Calculated properties

optB88-vdW//rev-vdW-DF2 predicts that the reaction Al(C2H5)3* → Al(C2H5)2* + C2H5* on Al/Ni-terminated NiAl(110) precovered with 5.3 C2H5 per nm² (0.94 nm² cell) (remark: the same calculation in rev-vdW-DF2 missed its lab check on clean surfaces' barriers; counts from the reactant's rearranged layer; the top may be too high, as its layer is in a higher form than the reactant's) has a TS energy vs. gas-phase reactant of 1.11 eV.
r2SCAN+rVV10//rev-vdW-DF2 gives the reaction Ti(CH3CH(CH3)O)4* → Ti(CH3CH(CH3)O)3* + CH3CH(CH3)O* on Si-terminated C54-TiSi2(111) precovered with 17.6 Ti per nm² (1.82 nm² cell) (remark: the same calculation in rev-vdW-DF2 missed its lab check on clean surfaces' barriers; may include the slab's own magnetism; only an estimate, as no saddle converged) a TS energy vs. gas-phase reactant of -5.46 eV and a TS energy shift, covered minus clean surface, gas-referenced of -4.84 eV.
rev-vdW-DF2 gives the surface reaction CH₃NH₂_ads → CH₃_ads + NH₂_ads on RuAl(100), Al termination (remark: this method missed its lab check) a TS energy vs. gas-phase reactant of 0.69 eV.
optB88-vdW//rev-vdW-DF2 predicts that the reaction HCOOH* → HCO* + OH* on Mo(110) precovered with 7.1 F per nm² (1.12 nm² cell) (remark: the same calculation in rev-vdW-DF2 missed its lab check on clean surfaces' barriers; the barrier may be too high, as the path starts above the reactants' lowest state; the layer rearranges into a higher form than its reference, and a lower one may exist; any barrier to entering the layer is left out) has a TS energy vs. gas-phase reactant of -0.89 eV.
RPBE//rev-vdW-DF2 predicts that the reaction Al(CH3)2Cl* → Al(CH3)2* + Cl* on Al-terminated θ-CuAl2(001) precovered with 2.2 acac per nm² (1.83 nm² cell, acac: acetylacetonate) (remark: the layer has a lower arrangement that the search missed; the saddle has no imaginary mode on a rigid slab; the surface itself rearranges; any barrier to entering the layer is left out) has a TS energy vs. gas-phase reactant of 1.10 eV.
RPBE//rev-vdW-DF2 predicts that SiClF₃(a) → SiF₃(a) + Cl(a) on the Si-terminated (10-12) face of NbSi₂ has a TS energy vs. gas-phase reactant of 0.83 eV.
RPBE//rev-vdW-DF2 predicts that the reaction Ru(EtCp)(dmpd)* → Ru(cyclo[C(CHCH3)CHCHCHCH])(dmpd)* + H* on Ru(0001) precovered with 3.8 NH per nm² (1.59 nm² cell, dmpd: 2,4-dimethylpentadienyl) (remark: any barrier to entering the layer is left out) has a TS energy vs. gas-phase reactant of 2.08 eV.
RPBE//rev-vdW-DF2 predicts that MoOCl₄* → MoOCl₃* + Cl* on O-precovered, Si-terminated tetragonal MoSi₂(112) (12.1 O/nm²) (1.24 nm² cell) (remark: the layer has a lower arrangement that the search missed; the surface itself rearranges; may include a further rebuilding of the surface; any barrier to entering the layer is left out; the top lies below the separated reactants or products) has a TS energy vs. gas-phase reactant of -0.58 eV.
r2SCAN+rVV10//rev-vdW-DF2 gives the reaction O2* → 2 O* on Rh(111) precovered with 3.0 CH2CHCH2 per nm² (1.01 nm² cell) (remark: the same calculation in rev-vdW-DF2 missed its lab check on clean surfaces' barriers; any barrier to entering the layer is left out; the slab's lower magnetic state isn't used) a TS energy vs. gas-phase reactant of -1.78 eV.
RPBE//rev-vdW-DF2 predicts that dissociation of adsorbed BH₂OC(CH₃)(CHC(CH₃)(O)) into acac* and BH₂* on Co(0001) (acac: acetylacetonate) has a TS energy vs. gas-phase reactant of 1.42 eV.
optB88-vdW//rev-vdW-DF2 gives Si₂H₆* dissociation to 2 SiH₃* on the Si termination of Mo₃Si(110) (remark: the same calculation in rev-vdW-DF2 missed its lab check; an earlier saddle may be higher) a TS energy vs. gas-phase reactant of -1.43 eV.
r2SCAN+rVV10//rev-vdW-DF2 predicts that the dissociation of SiI₃N(C(CH₃)(NCH(CH₃)₂))(CH(CH₃)₂)* into SiI₂N(C(CH₃)(NCH(CH₃)₂))(CH(CH₃)₂)* and I* on the Si-terminated CoSi₂(111) surface (remark: the same calculation in rev-vdW-DF2 missed its lab check) has a TS energy vs. gas-phase reactant of -0.11 eV.